Ag on an InP(110) substrate
functional: r2SCAN with HSE06 band edges
remark: this method failed a lab check: a barrier's change between two contacts on one III–V crystal; this method failed a lab check: a barrier's change between two nitrides or other such compounds on Si or Ge
n-type Schottky barrier: 0.51 eV
p-type Schottky barrier: 0.83 eV
observed: Ag on InP: Schottky barrier for electrons = 0.54 eV (300 K, n-type, highest reported value), Schottky barrier for holes = 0.79 eV ((100) face, 300 K, p-type, chemically etched surface, I-V)

film of orthorhombic perovskite NaMgF$_{3}$(010) on tetragonal SrMoO$_{4}$(001)
functional: r2SCAN+rVV10 with HSE06 band edges
valence band offset ΔE$_{v}$ (positive if lower in the substrate): -1.17 eV
conduction band offset ΔE$_{c}$ (positive if lower in the substrate): 3.26 eV

P-3m1 La2O3(0001) on P4/ncc Sr3SiO5(100)
functional: r2SCAN+rVV10
work of interfacial separation: 0.89 J m-2
minimum atom–atom distance between film and substrate: 2.38 Å
interface dipole Δ: 1.10 eV

film of orthorhombic CoB(110) on cubic TaC(100)
functional: r2SCAN+rVV10
work of interfacial separation: 3.20 J m-2
minimum atom–atom distance between film and substrate: 1.60 Å
Φ(film) − Φ(substrate): 1.66 eV

a-Al$_{2}$O$_{3}$ with a crystalline Ti overlayer, interfacial oxygen 2 nm⁻²
functional: r2SCAN with HSE06 band edges
remark: a learned potential made the glass; doubtful
p-type Schottky barrier: 4.729 eV

film of trigonal Mg(OH)$_{2}$(0001) on cubic Ir(111)
functional: r2SCAN+rVV10
remark: carriers leaked into the film; an idealized interface; this method failed its lab check
clamped-ion inverse interface capacitance: -1.6 m²/F
EOT adder in the frozen-ion approximation: -0.6 Å

ZrOs on InGaP2(001)
functional: r2SCAN with HSE06 band edges
remark: this method failed its lab check
n-type Schottky barrier: 0.73 eV
p-type Schottky barrier: 1.00 eV

film of cubic ZrRu(111) on tetragonal TiAl(110)
functional: r2SCAN+rVV10
work of interfacial separation: 3.97 J m-2
minimum atom–atom distance between film and substrate: 2.28 Å
Φ(film) − Φ(substrate): -0.04 eV

Tm on an InP(110) substrate
functional: r2SCAN
interfacial energy γ: -3.82 J m-2

body-centered cubic W(110) on cubic GaSb(110)
functional: r2SCAN+rVV10 with HSE06 band edges
remark: this method failed a lab check: a barrier's change between two metals on one substrate
n-type Schottky barrier: 0.19 eV
p-type Schottky barrier: 0.42 eV

PtGe on 3C-SiC(001)
functional: r2SCAN
interfacial energy γ: 0.83 J m-2

P-43n Ag3PO4(110) on F-43m LiZnN(110)
functional: r2SCAN+rVV10 with HSE06 band edges
valence band offset ΔE$_{v}$ (positive if lower in the substrate): -1.05 eV
conduction band offset ΔE$_{c}$ (positive if lower in the substrate): -1.18 eV

film of cubic CdS(110) on tetragonal AlInAs$_{2}$(100) [zincblende (110)], coincidence cell 3
functional: r2SCAN+rVV10 with dielectric-dependent hybrid r2SCAN band edges
remark: this method missed its lab check
valence band offset ΔE$_{v}$ (positive if lower in the substrate): -1.45 eV
conduction band offset ΔE$_{c}$ (positive if lower in the substrate): -0.43 eV

film of orthorhombic PtSi(101) on monoclinic VS$_{4}$(11$\bar{1}$)
functional: r2SCAN+rVV10
remark: this method failed a lab check: work of separation
work of interfacial separation: 0.66 J m-2

Mg(0001)/single-layer MoSSe (S side down) contact
functional: r2SCAN+rVV10 with HSE06 band edges
remark: this method failed a lab check: a barrier's change between two contacts, against spectra
n-type Schottky barrier: 0.275 eV
p-type Schottky barrier: 1.672 eV

Pt(001) on Sc2Si2O7(110) (thortveitite structure)
functional: r2SCAN+rVV10 with HSE06 band edges
n-type Schottky barrier: 2.61 eV

Sb_Si substitutional impurity at the TiSi(001)∥Si(111) interface, areal density 1.95 × 10¹⁴ cm⁻²
functional: HSE06
remark: the Fermi level reaches a band edge; an idealized interface; the same calculation in r2SCAN failed its lab check
ΔSBH for electrons (doped − undoped): -0.32 eV

film of double perovskite Ca$_{3}$WO$_{6}$(001) on hexagonal Ba$_{4}$Ta$_{2}$O$_{9}$(0001)
functional: r2SCAN+rVV10
work of interfacial separation: 1.09 J m-2
minimum atom–atom distance between film and substrate: 2.32 Å
interface dipole Δ: 2.33 eV

Co3Cd on amorphous ZrO2
functional: r2SCAN
remark: a learned potential made the glass; this method failed a lab check: effective work function on HfO₂
effective work function of the metal on the dielectric: 4.026 eV

film of tetragonal AlInP$_{2}$(100) [zincblende (110)] on α-Li$_{3}$N(10$\bar{1}$0)
functional: r2SCAN+rVV10 with HSE06 band edges
valence band offset ΔE$_{v}$ (positive if lower in the substrate): -0.78 eV
conduction band offset ΔE$_{c}$ (positive if lower in the substrate): -0.60 eV

film of trigonal Si$_{3}$N$_{4}$(10$\bar{1}$0) on rhombohedral BiAlO$_{3}$(11$\bar{2}$0)
functional: r2SCAN+rVV10
minimum atom–atom distance between film and substrate: 1.64 Å

P21/c SrNb2O6(010) on F-43m GaSb(110)
functional: r2SCAN+rVV10
work of interfacial separation: 0.40 J m-2
minimum atom–atom distance between film and substrate: 1.97 Å
interface dipole Δ: -0.65 eV

N in place of Si at the interface of Sc3Si5(11-20) on Si(001), 1.12×10¹⁴ per cm²
functional: r2SCAN
remark: another sort of site lies lower; an idealized interface; this method failed its lab check
dopant segregation energy (interface minus Si bulk): -1.82 eV
segregation energy from bulk Sc$_{3}$Si$_{5}$: -0.20 eV
partitioning energy (bulk Sc$_{3}$Si$_{5}$ minus bulk Si): -1.62 eV
ΔSBH for electrons (doped − undoped): 0.06 eV

Ga$_{0.4375}$In$_{0.5625}$P/GaAs heterostructure (substrate: GaAs(110))
functional: HSE06+SOC
conduction band offset ΔE$_{c}$ (positive if lower in the first layer): -0.121 eV
valence band offset ΔE$_{v}$ (positive if lower in the second layer): -0.425 eV
computed band gap E$_{g}$ of the first layer: 1.851 eV
computed band gap E$_{g}$ of the second layer: 1.304 eV